Computed values

Task: estimate the r²SCAN result for a (100) slab of LaCu<sub>7</sub>O<sub>12</sub> in Im-3 (outermost layer 2 O, subsurface 2 O and 4 Cu).
Answer: work function 6.63 eV